Calculated properties

## ZrNb5 [P-3m1, #164], compare: elements
DFT-LDA results
LDA equilibrium volume: 17.72 Å^3/atom
LDA-calculated formation enthalpy ΔHf at 0 K: 0.049 eV atom⁻¹

## orthorhombic barium cerate [Pnma, #62]
DFT (r2SCAN) results
calculated bandgap energy: 2.5 eV
measured: optical gap 3.1 eV (powder, onset of absorption edge, air-annealed, optical transmission)

## ThSn6Ru4Te6 [R-3]
DFT (PBEsol) results
V/N: 24 Å^3/atom

## Cu3Hg2Ga3Ge4Te16 [P-4, #81]
DFT (r2SCAN) results
ΔEf: -0.2 eV atom⁻¹

## BeSiO3 [C222]
DFT (r2SCAN) results
electronic contribution to the dielectric constant from r2SCAN: 2.81

## K2Ag2ThSe4 [C2/m, #12]
r2SCAN+rVV10 results
density: 5.71 g/cc
E_compound − E_competing phases: -14 meV atom⁻¹
cohesion energy: 4.10 eV atom⁻¹

## LuScH2O2 [P-4m2, #115]
DFT (r2SCAN) results
bulk modulus B0: 151 GPa

## Mg2GeS4 [Pnma]
DFT (r2SCAN) results
electronic contribution to the dielectric constant from r2SCAN: 4.95

## La5InS4 [I4/m]
DFT (r2SCAN) results
room-temperature resistivity: 42 μΩ·cm

## NaAl3O6H2 [R-3m, #166]
DFT (r2SCAN) results
V/N: 8 Å^3/atom

## KNaGa2Sb8 [Pmn2_1, #31]
r2SCAN+rVV10 results
shear modulus: 18 GPa
modulus of elasticity: 43 GPa

## RhPTe [P2_13, #198], temperature: 600, bands: hse06, doping: 21
Boltzmann transport at a constant relaxation time (r2SCAN's bands fitted to HSE06's, with spin-orbit coupling) results
Seebeck coefficient at 600 K and a hole concentration of 10²¹ cm⁻³ in the constant relaxation time approximation: 87 μV/K
hole transport effective mass at 600 K and a carrier density of 10²¹ cm⁻³: 0.43 m₀
p-type Fermi surface complexity factor Nv*K* (10²¹ cm⁻³, 600 K): 6.8
maximum p-type power factor at 600 K (τ = 10 fs): 58.1 μW/(cm K²)
best-axis power factor S²σ at optimal hole doping at 600 K for a relaxation time of 10 fs: 58.1 μW/(cm K²)
p-type power factor anisotropy at 600 K (best-axis peak over worst-axis value at the same doping): 1.0

## ZnBe3Se4 [P-4m2, #115]
hybrid DFT (HSE06) results
ΔEf: -0.9 eV atom⁻¹

## AgMgGaSe3 [Cm, #8]
AMSET without the carriers' screening of phonons (r2SCAN's bands fitted to HSE06's, with spin-orbit coupling) results
Fröhlich scattering fraction for electrons in the impurity-free crystal at 600 K: 94 %
AMSET n-type PF_best/PF_worst at 600 K and the optimal doping for the best axis: 2.0
peak n-type thermoelectric power factor S²σ at 600 K along the most favorable axis, from AMSET: 6.0 μW/(cm K²)
electrical conductivity σ calculated with AMSET for 10¹⁹ cm⁻³ electron doping at 600 K: 140 S/cm
electron mobility at n = 10¹⁹ cm⁻³ and 600 K (AMSET): 88 cm²/(V s)

## CaAl2SiS6 [Cccm]
hybrid DFT (HSE06) results
calculated bandgap energy: 4.3 eV

## Li3MgHf8Zr4N16 [P4/mmm, #123]
DFT (r2SCAN) results
ΔEf: -1.8 eV atom⁻¹

## SnGeTeSe [R3m, #160]
r2SCAN+rVV10 results
ΔEf: -0.2 eV atom⁻¹

## chalcopyrite BeSnAs2 [I-42d]
Boltzmann equation in r2SCAN results
relative coherence contribution to the lattice thermal conductivity at 300 K (BTE, r2SCAN): 0.41 %
ratio of largest to smallest principal lattice thermal conductivity at 300 K from the phonon Boltzmann equation at the r²SCAN level: 1.11
r2SCAN BTE phonon thermal conductivity κph in the direction of poorest heat conduction at 300 K: 24.04 W/(m·K)
mean phonon Γ/ω at 300 K (r2SCAN BTE): 0.27 %
average κL at 300 K (BTE, r2SCAN): 25.80 W/(m·K)

## KCu2Te2(001) surface [I4/mmm, #139]
DFT (r2SCAN) results
work function Φ: 1.9 eV

## NiSb2O4 [P42/mbc]
hybrid DFT (HSE06) results
remark: without scattering by spins
lattice thermal conductivity along the a axis at 300 K from the Boltzmann transport equation with HSE06: 2.59 W/(m·K)
HSE06-BTE κl ∥ b at 300 K: 2.59 W/(m·K)
lattice thermal conductivity along the c axis at 300 K (BTE, HSE06): 4.13 W/(m·K)
direction-averaged LTC in the isotopically pure limit at 300 K (phonon BTE at the HSE06 level): 3.13 W/(m·K)
lattice thermal conductivity (LTC) along the highest-LTC direction, HSE06-BTE, 300 K: 4.13 W/(m·K)

## CsBe2SbF8 [P-3], (01-11) surface
r2SCAN+rVV10 results
specific surface energy: 0.2 J/m^2

## Mg2ZnSe6 [P21/c], (100) surface
r2SCAN+rVV10 results
IP: 5.2 eV

## KB12N12(N3) [P1, #1]
r2SCAN+rVV10 results
total magnetic moment per atom: 0.0 μB/atom

## Cu2Mg2Hg3CdGa2Te10(010) surface [C2, #5]
DFT (r2SCAN) results
specific surface energy: 0.2 J/m^2